First-principles data

Cr2AlC MAX phase by r2SCAN+rVV10 => C33 355 GPa, C44 133 GPa, C66 143 GPa